First-principles data

Within r²SCAN shifted to the HSE06 gap, AgInW$_{2}$O$_{8}$ in P2/c, no. 13 is found to have a RI at 589 nm (along b) of 2.22, a n(589 nm) at 22° from c of 2.27 and a RI at 589 nm (vibration direction 23° from a) of 2.38.